Q: What does GGA-PBE give for the omega-phase Ti(0001) surface (film thickness 3.7 Å)?
A: The near-Fermi-level density of states (DOS, window half-width ≈ 0.2 eV) is 2.000 states/eV per atom.

Q: What does revPBE give for a (100) thin film of Fe3C (~8 Å thick, outermost Fe replaced by Ru)?
A: The near-Fermi-level density of states (DOS, window half-width ≈ 0.2 eV) is 0.862 states/eV per atom, the degree of spin polarisation around EF is -15.20 % and the maximum local spin moment is 2.957 μ_B.

Task: estimate the GGA-PBEsol result for a (10-10) thin film of ZrGe (~10 Å thick, outermost Ge replaced by Si) (remark: doubtful).
Answer: near-Fermi-level density of states (DOS, window half-width ≈ 0.2 eV) 0.312 states/eV per atom

Task: estimate the DFT-LDA result for the CaGe(001) surface (space group Cmcm, no. 63) (film thickness 11.8 Å) (remark: doubtful).
Answer: near-Fermi-level density of states (DOS, window half-width ≈ 0.2 eV) 0.246 states/eV per atom

Task: estimate the GGA-PBEsol result for TaMoC2 (space group Imm2).
Answer: near-Fermi-level density of states (DOS, window half-width ≈ 0.2 eV) 0.587 states/eV per atom, ⟨vF⟩ 3.357 10⁵ m/s, G_Hill 195.3 GPa, polycrystalline Young's modulus (Hill) 491.0 GPa, Poisson's ratio νH in the Hill approximation 0.257 and vL (polycrystal) 7.168 km s⁻¹

Task: estimate the GGA-PBEsol result for the Cr3S4(001) surface (space group C2/m, no. 12) (film thickness 10.4 Å) (remark: not the ground state).
Answer: near-Fermi-level density of states (DOS, window half-width ≈ 0.2 eV) 0.465 states/eV per atom, degree of spin polarisation around EF 34.13 % and maximum local spin moment 2.663 μ_B

Q: What does GGA-PBEsol give for MoPt2-type VPt2 (space group Immm)?
A: The near-Fermi-level density of states (DOS, window half-width ≈ 0.2 eV) is 0.712 states/eV per atom and the ⟨vF⟩ is 4.496 10⁵ m/s.

Task: estimate the GGA-PBEsol result for TaV (space group Cmmm).
Answer: near-Fermi-level density of states (DOS, window half-width ≈ 0.2 eV) 1.712 states/eV per atom and ⟨vF⟩ 3.963 10⁵ m/s

Task: estimate the GGA-PBEsol result for the Co(001) surface (space group Fd-3m, no. 227) (film thickness 7.5 Å).
Answer: near-Fermi-level density of states (DOS, window half-width ≈ 0.2 eV) 1.214 states/eV per atom, degree of spin polarisation around EF -74.88 % and maximum local spin moment 1.826 μ_B

Q: What does WC give for a (001) thin film of Fe (thickness: approx. 7 Å)?
A: The near-Fermi-level density of states (DOS, window half-width ≈ 0.2 eV) is 1.177 states/eV per atom, the degree of spin polarisation around EF is -28.27 % and the maximum local spin moment is 2.834 μ_B.

Task: estimate the GGA-PBE result for the L1₀-ordered AgAu(110) surface (film thickness 10.3 Å).
Answer: near-Fermi-level density of states (DOS, window half-width ≈ 0.2 eV) 0.255 states/eV per atom

Task: estimate the GGA-PBE result for the ordered In0.25Al0.75(0001) surface (space group P6_3/mmc, no. 194) (film thickness 7.7 Å) (remark: doubtful).
Answer: near-Fermi-level density of states (DOS, window half-width ≈ 0.2 eV) 0.537 states/eV per atom